First-principles data

| compound | symmetry | system | method | remark | result | measured |
|---|---|---|---|---|---|---|
| Ge3 Pb1 Te4 | No. 160 | - | r2SCAN+rVV10 | - | ΔEf -0.11 eV atom⁻¹ | - |
| Mg2 O6 Sb1 Tl1 | No. 146 | - | HSE06 hybrid DFT | - | calculated energy gap 2.86 eV | - |
| Al2 La8 Lu1 O24 Sc5 | No. 2 | - | r2SCAN, of the electrons alone, at long wavelengths | - | birefringence 0.041; index of refraction 2.132 | - |
| C1 Re2 (20-21) | No. 194 | - | r2SCAN meta-GGA | - | work function 5.06 eV | - |
| Tl2Sb2O(PO4)2 | P21/c | (001) surface | r2SCAN meta-GGA | - | surface energy 0.22 J/m² | - |
| Ni4BeSi | P4mm | - | r2SCAN meta-GGA | - | modulus of rigidity (G) 97 GPa; E 253 GPa | - |
| Ga4 Se3 Te1 | No. 156 | - | r2SCAN+D4 | - | modulus of rigidity (G) 18 GPa; E 45 GPa | - |
| alpha-GeTe | - | - | Boltzmann transport in two models of scattering (r2SCAN's bands fitted to HSE06's, with spin-orbit coupling) | - | two-signed Seebeck coefficient S (T = 600 K) 48 μV/K | - |
| Co1 Ge2 Na1 O6 | No. 8 | temperature: 300 | Boltzmann equation in PET-MAD, on a structure that the potential relaxed and DFT didn't | - | coherence (tunnelling) conductivity normalised to total κL at 300 K (BTE, MLIP force constants) 2.59 %; 4ph share of the total scattering rate of heat-carrying phonons at 300 K (phonon BTE with an ML potential) 7.8 %; MLIP-BTE mean free path Λ50 at 50% thermal conductivity accumulation at 300 K 38.2 nm; 300 K lattice thermal conductivity (LTC) along a from the Peierls–Boltzmann equation using a machine-learned potential 20.52 W/(m K); κ_lat along the b axis at 300 K from the phonon Boltzmann equation with a machine-learned potential 20.62 W/(m K); c-axis phonon thermal conductivity κph at T = 300 K (Boltzmann transport equation, MLFF) 3.32 W/(m K) | - |
| cubic Y2O3 | No. 206 | - | r2SCAN meta-GGA | - | orientationally averaged coefficient of linear thermal expansion αL at 300 K from fully quasiharmonic r²SCAN calculations 6.7 10⁻⁶/K; r²SCAN fraction of the positive part of CTE(300 K) compensated by modes with γi < 0 2 % | linear thermal expansion coefficient = 7.3 10⁻⁶/K (293 K) |
| Al1 H2 O4 V1 | No. 12 | temperature: 300, mass of: Al, mass: 52.0 | Boltzmann equation in r2SCAN+rVV10, with Al's mass set to 52 | without scattering by spins | κL along b at 300 K (r2SCAN, phonon BTE, modified mass for one element) 56.65 W/(m K); κph ∥ c (300 K, phonon BTE, DFT-r2SCAN, modified mass for one element) 55.83 W/(m K) | - |
| Heusler ScPd2Sn | - | - | r2SCAN+rVV10 | - | modulus of rigidity (G) 39.4 GPa; E 108 GPa | - |
| B1 Cu1 S2 (0 2 1) | No. 9 | - | r2SCAN meta-GGA | - | surface energy 0.44 J/m² | - |
| Cd2 O1 Sc2 | No. 129 | - | r2SCAN+rVV10 | the magnetic order is undecided | largest local moment 0.17 Bohr magnetons; spontaneous magnetization 0.03 T; Fermi-level spin polarization magnitude 23 %; E(lowest non-FM order) − E(FM) 0.0 meV per magnetic atom | - |
| YTe2 | C2/m | - | HSE06 hybrid DFT | - | calculated energy gap 0.80 eV | - |
| AgGe2P3 | Imm2 | (011) surface | r2SCAN+rVV10 | - | surface energy 0.80 J/m² | - |
| Ca1 Ge1 N2 | No. 29 | - | r2SCAN meta-GGA | - | D_calc 4.33 g/cm³; energy above the convex hull of competing phases -141 meV atom⁻¹; E_coh 4.69 eV atom⁻¹ | - |
| Al1 Au5 Cu4 | No. 83 | start: r²SCAN | G0W0@r2SCAN | - | G0W0 electron lifetime at 2 eV 15.2 fs; inelastic mean free path of electrons at 2 eV from one-shot GW 17.7 nm; hot-hole lifetime at 2 eV (G0W0) 19.7 fs; inelastic mean free path (IMFP) of 2 eV holes from G₀W₀ 2.3 nm; inelastic mean free path of electrons at 5 eV from one-shot GW 3.8 nm | - |
| As1 In3 Te3 | No. 25 | - | r2SCAN meta-GGA | - | D_calc 5.49 g/cm³; energy above the convex hull of competing phases 13 meV atom⁻¹; E_coh 2.83 eV atom⁻¹ | - |
| HgPt2O6 | Pnnm | - | DFT (PBEsol) | - | ΔEf -0.32 eV atom⁻¹ | - |
| Ag2Mg2CdTe4 | P-3m1 | (10-10) surface | r2SCAN+rVV10 | - | surface energy 0.48 J/m² | - |
| SrLaMn2Sn2 | P4mm | double counting: fixed, bands: r2scan, kelvin: 600, wavelength: 5000 | r2SCAN+DMFT at 600 K with a fixed double counting | - | energy gap of the paramagnetic phase in the DMFT optical-response calculation 0.0 eV; reflectivity at 5000 nm (DMFT) 65 %; DMFT absorption coefficient at 5000 nm 11.4 per μm; DMFT optical spectral weight below 0.5 eV relative to band theory 49 %; solar absorptance αs of a planar surface (DMFT) 54 %; visible light transmittance of a 10 nm metal film (DMFT) 33 % | - |
| AgGa2Si2AsP4 | P21 | - | HSE06 hybrid DFT | - | κL along the highest-κL direction (BTE, HSE06, 300 K) 13.50 W/(m K); ratio of polycrystalline to single-crystal lattice thermal conductivity for 50 nm grains at 300 K in HSE06 19 % | - |
| NiO(OH) | Pnma | temperature: 300 | Boltzmann equation in the hybrid HSE06 | - | avg. phonon linewidth/frequency (300 K, BTE, HSE06) 0.80 %; off-diagonal fraction κOD/κL at 300 K from phonon Boltzmann transport at the HSE06 level 0.60 % | - |
| Mg1 O3 Pt1 | No. 161 | temperature: 500, grain: 100 | r2SCAN meta-GGA | - | lattice thermal conductivity along [001] at 500 K obtained by solving the BTE with r2SCAN force constants 23.10 W/(m K) | - |
| SiC7 | P-43m | - | HISS | - | HISS-predicted energy gap 4.41 eV; calculated Eg^dir − Eg (HISS) 0.24 eV | - |
| LiIn2Ga4 | Fmmm | (311) surface | r2SCAN meta-GGA | - | surface energy 0.56 J/m² | - |
| O1 Se1 Sr1 Zn1 | No. 160 | gap: G0W0, wavelength: 193, period: 100, width: 30, height: 150 | Meep, on r2SCAN with the gap of G0W0@r2SCAN | - | wire-grid extinction ratio (ER) at λ = 193 nm 35.6 dB; optical transmission through the wire-grid polarizer (WGP) at 193 nm 24 % | - |
| Mn2 P12 W1 | No. 15 | - | r2SCAN meta-GGA | - | volume per atom 14.4 Å^3/atom | - |
| As1 Se1 Ta1 | No. 71 | - | HSE06 hybrid DFT | - | calculated energy gap 0.00 eV | - |
| As2 Ga2 S1 Zn1 | No. 44 | - | r2SCAN meta-GGA | - | volume per atom 21.8 Å^3/atom | - |
| Ga7 La5 O21 Y2 | No. 146 | - | r2SCAN meta-GGA | - | volume per atom 11.6 Å^3/atom | - |